DFT results

rev-vdW-DF2 gives trigonal Mo2TiSe6 in P-3m1, #164 a density of states within about 0.2 eV of the Fermi level of 0.425 states/eV per atom.
RPBE predicts that infinite-layer CaFeO2 in P4/mmm, #123 (on the lattice of CaCuO2) has a density of states within about 0.2 eV of the Fermi level of 0.442 states/eV per atom, a mean Fermi velocity of 3.382 10⁵ m/s, a spin polarisation near the Fermi level of -67.66 % and a largest spin moment on one atom of 2.784 μB.
DFT (PBEsol) predicts that cubic Pr3InN in Pm-3m, #221 (+1.6% biaxial strain in the (001) plane, other dimensions held) has a density of states within about 0.2 eV of the Fermi level of 4.895 states/eV per atom, a spin polarisation near the Fermi level of 88.20 %, a largest spin moment on one atom of 2.011 μB, an energy relative to the unstrained cell of 2.603 meV/atom and a mean in-plane stress, positive in tension of 2.320 GPa.
DFT (PBE) predicts that hexagonal Ir3Ga in P63/mmc, #194 has a density of states within about 0.2 eV of the Fermi level of 0.984 states/eV per atom.
PBE+D3(BJ) gives monoclinic ScTaSb2Cl2 in P2/m, #10 (at 8 GPa) a density of states within about 0.2 eV of the Fermi level of 0.496 states/eV per atom.
DFT (PBE) predicts that ScTaS2 in P-3m1 (+4.5% biaxial strain in the (11-20) plane) (remark: doubtful) has a density of states within about 0.2 eV of the Fermi level of 0.246 states/eV per atom and a mean Fermi velocity of 3.155 10⁵ m/s.
DFT (PBEsol) predicts that monoclinic Co3NiC2 in Pm, #6 (-2.4% biaxial strain in the (001) plane) has a density of states within about 0.2 eV of the Fermi level of 0.626 states/eV per atom and a mean in-plane stress, positive in tension of -8.424 GPa.
DFT (PBE) predicts that shandite-type Ni3Pb2Se2 in R-3m, #166 (-1.5% biaxial strain in the (10-10) plane) has a density of states within about 0.2 eV of the Fermi level of 0.542 states/eV per atom, an energy relative to the unstrained cell of 2.200 meV/atom and a mean in-plane stress, positive in tension of -1.224 GPa.
DFT (PBE) gives orthorhombic TaNbN2 in Pmmn, #59 (at 10 GPa) a density of states within about 0.2 eV of the Fermi level of 0.411 states/eV per atom.
WC gives WTiC in R3m a density of states within about 0.2 eV of the Fermi level of 0.691 states/eV per atom and a mean Fermi velocity of 2.683 10⁵ m/s.
DFT (PBEsol) predicts that Ni6BSi2 in P-62m has a density of states within about 0.2 eV of the Fermi level of 0.455 states/eV per atom.
r2SCAN meta-GGA predicts that TiNbCN in P-6m2 has a density of states within about 0.2 eV of the Fermi level of 0.446 states/eV per atom and a mean Fermi velocity of 5.300 10⁵ m/s.